Computed values

perovskite SrZrO3 with 1 Zn for Zr and 2 Nb for Zr in 8 formula units (lowest arrangement found, stress-free, space group P-1, pseudocubic axes a ≤ b ≤ c, single domain at 0 K and fixed strain) was studied in PBEsol (remark: the same calculation in r2SCAN+rVV10 missed its lab check), where its directionally averaged static relative permittivity ε_r equals 49.9, its static dielectric constant along a equals 47.7, its static permittivity in the b direction equals 51.8 and its static dielectric constant along c equals 50.1.